First-principles data

Task: estimate the r2SCAN result for tetragonal molybdenum zinc antimonide Mo8ZnSb (space group P4mm).
Answer: magnetic moment per atom 0.00 μB/atom

Q: What does PBE give for a cubic intermetallic Sr3Pb(100) slab (space group Pm-3m)?
A: The workfunction is 2.36 eV.

Task: estimate the r2SCAN result for rhombohedral sodium thulium sulfide NaTmS2 (space group R-3m).
Answer: formation energy per atom -2.16 eV/atom

Task: estimate the r2SCAN result for Na3SbS4 (space group I-43m).
Answer: magnetic moment per atom 0.00 μB/atom

Task: estimate the VASP (PBE) result for the Rh(100) surface kept at 570 K and dosed with palladium at 10 ML/s.
Answer: activation energy for terrace diffusion 0.694 eV, log₁₀ of the island density N in cm⁻² 12.30, uncovered seed fraction at 1 ML 6.09 % and atoms exchanged into the seed 0.0 %

Task: estimate the r2SCAN result for orthorhombic ScNi2SiC (space group Cmcm).
Answer: formation energy per atom -0.51 eV/atom

Q: What does r2SCAN give for an orthorhombic LiAlGeO4(211) slab (space group Imma) (remark: may be polar)?
A: The γ_surf is 1.57 J m⁻².

Task: estimate the VASP (PBE) result for the cation-first Ga3InP3As-on-GaAs heterojunction at a strain of −0.4% (remark: positive if it keeps its carrier in the second material).
Answer: ΔE_v 0.276 eV and conduction band edge discontinuity at the interface 0.162 eV